Calculated properties

With DFT (PBE), we obtain for Na3As-type trilithium phosphide a harmonic average of the effective mass of holes over crystal directions of 0.648 m_e.
Calculations on Cu3La2AlO6 (C2/m) with DFT (PBEsol) yield a harmonic average of the effective mass of holes over crystal directions of 2.281 m_e and a maximum zone-centre phonon frequency ω<sub>max</sub> of the modelled cell of 689.4 cm-1.
With DFT-LDA, we obtain for AlN<sub>2</sub>Y (P3m1) (-3% equibiaxial strain in (0001)) a harmonic average of the effective mass of holes over crystal directions of 0.976 m_e, an elastic strain energy of 14.29 meV atom⁻¹ and a mean in-plane stress σ<sub>∥</sub> (positive = tensile) of -5.867 GPa.
With DFT (PBE), we obtain for ordered Mg<sub>0.5</sub>Zn<sub>0.5</sub>Se (P3m1) a harmonic average of the effective mass of holes over crystal directions of 0.344 m_e.
Calculations on ordered RbI<sub>0.25</sub>Cl<sub>0.75</sub> (Pm-3m) with DFT (PBEsol) yield a harmonic average of the effective mass of holes over crystal directions of 1.177 m_e, a Voigt–Reuss–Hill shear modulus of 7.17 GPa, an E<sub>Hill</sub> of 18.42 GPa, a maximum zone-centre phonon frequency ω<sub>max</sub> of the modelled cell of 127.0 cm-1, a ΔE<sub>mix</sub> vs. Fm-3m RbCl and Fm-3m RbI of 41.24 meV atom⁻¹ and a Hill-averaged Poisson ratio of 0.284.
Calculations on fluorite-type strontium difluoride with optB88-vdW yield a harmonic average of the effective mass of holes over crystal directions of 2.235 m_e.
Calculations on ordered Cd<sub>0.5</sub>Zn<sub>0.5</sub>S (P-4m2) with SCAN yield a harmonic average of the effective mass of holes over crystal directions of 0.365 m_e.
With WC, we obtain for boron nitride (F-43m) (-1.2% [110] uniaxial strain) a harmonic average of the effective mass of holes over crystal directions of 0.535 m_e.
With DFT-LDA, we obtain for rock-salt barium monoselenide (Fm-3m) (under 6 GPa pressure) a harmonic average of the effective mass of holes over crystal directions of 0.397 m_e.
Calculations on B<sub>3</sub>InN<sub>4</sub> (P-43m) with GFN1-xTB (tight binding) yield a harmonic average of the effective mass of holes over crystal directions of 1.076 m_e, a Voigt–Reuss–Hill shear modulus of 123.5 GPa, an E<sub>Hill</sub> of 318.1 GPa, a C11 of 382.1 GPa and a C12 of 182.8 GPa.
With revPBE, we obtain for AlIn<sub>2</sub>N<sub>3</sub> (P-3m1) (remark: doubtful) a harmonic average of the effective mass of holes over crystal directions of 0.669 m_e.
With DFT (PBE), we obtain for matlockite-type BaFI (remark: doubtful) a harmonic average of the effective mass of holes over crystal directions of 0.994 m_e.
Calculations on antifluorite Na2Se (Fm-3m) with DFT (PBE) yield a harmonic average of the effective mass of holes over crystal directions of 0.766 m_e.
Calculations on HfNiGe (F-43m) with PBE+SOC yield a harmonic average of the effective mass of holes over crystal directions of 0.544 m_e.
Calculations on Li2O (Fm-3m) with GLLB-SC yield a harmonic average of the effective mass of holes over crystal directions of 1.051 m_e.
Calculations on As<sub>2</sub>CaZn<sub>2</sub> (P-3m1) with r2SCAN meta-GGA yield a harmonic average of the effective mass of holes over crystal directions of 0.180 m_e.
Calculations on AlGeHSr (P3m1) with GLLB-SC yield a harmonic average of the effective mass of holes over crystal directions of 1.473 m_e.
With WC, we obtain for ordered Ga<sub>0.25</sub>Al<sub>0.75</sub>Sb (I-42m) a harmonic average of the effective mass of holes over crystal directions of 0.138 m_e.
Calculations on ordered Sc<sub>0.25</sub>In<sub>0.25</sub>Al<sub>0.5</sub>N (P4mm) with DFT (PBEsol) (remark: doubtful) yield a harmonic average of the effective mass of holes over crystal directions of 0.545 m_e.
Calculations on Al2PSb (P-4m2) (+0.75% uniaxial strain along [001]) with DFT (PBEsol) yield a harmonic average of the effective mass of holes over crystal directions of 0.233 m_e, a Voigt–Reuss–Hill shear modulus of 35.99 GPa, an E<sub>Hill</sub> of 91.51 GPa, a C11 of 123.5 GPa and a C12 of 27.51 GPa.
Calculations on GeC (R-3m) (+1% uniaxial strain along [1-100]) with r²SCAN+D3(BJ) yield a harmonic average of the effective mass of holes over crystal directions of 0.295 m_e.
With SCAN, we obtain for AlBNAs (R3m) a harmonic average of the effective mass of holes over crystal directions of 0.305 m_e.
In the lab, unstrained ZnTe (zinc blende, F-43m) shows a hole mass of 0.6 m_e (single value). With DFT (PBEsol), we obtain for ZnTe (F-43m) (+1% biaxial strain in the (001) plane, other dimensions held) a harmonic average of the effective mass of holes over crystal directions of 0.177 m_e and an elastic strain energy of 0.890 meV atom⁻¹.
With DFT-LDA, we obtain for LiS<sub>2</sub>Y (R-3m) a harmonic average of the effective mass of holes over crystal directions of 0.827 m_e.